Within vdW-DF2, EtOH adsorbed on W(110), with half a layer of O in threefold hollows (2×1) (coverage 0.88 per nm², intact) (remark: not checked against measurements) is found to have an energy of adsorption, negative when adsorption is favorable of -0.68 eV.